Calculated properties

At the PBEsol level, cubic cadmium monosulfide [F-43m] shows a hole mass (harmonic mean over directions) of 0.264 m_e. In experiments on CdS (P63mc), the hole mass is 0.8 m_e (density-of-states). According to SCAN, VNbTa<sub>2</sub>Si<sub>2</sub> [Amm2] (at 6 gigapascals) has a density of states within about 0.2 eV of the Fermi level of 0.491 states/eV per atom. At the CHGNet 0.3.0+D3(BJ) (machine-learned potential) level, Ba<sub>2</sub>TiSnO<sub>6</sub> [P4/mmm] (at 16 gigapascals) shows a volume of 12.5 Å³ per atom. At the LAK level, Al<sub>4</sub>PAs<sub>3</sub> [Pmm2] (+3% biaxial strain parallel to (001)) shows an energy relative to the unstrained cell of 15.84 meV/atom and a mean in-plane stress, positive in tension of 3.594 GPa. At the PET-OMat-S (machine-learned potential) level, AgFeC<sub>2</sub>O<sub>6</sub> [R-3] (-3% strain along [0001], no Poisson relaxation) (remark: not the ground state) shows a lowest optical phonon at the zone centre (negative if imaginary) of 105.8 cm⁻¹. According to r²SCAN, Al<sub>3</sub>NP<sub>2</sub> [P3m1] (constrained to the Ga<sub>3</sub>NP<sub>2</sub> lattice) (remark: without LO-TO splitting) has a highest zone-center phonon frequency of 685 cm⁻¹. According to PBEsol, GaB<sub>3</sub>As<sub>2</sub>Sb<sub>2</sub> [P3m1] has a volume of 17.9 Å³ per atom. At the PBE level, CrP (chromium(III) phosphide) [P6<sub>3</sub>/mmc] shows a density of states within about 0.2 eV of the Fermi level of 0.626 states/eV per atom and a mean Fermi velocity of 3.479 10⁵ m/s.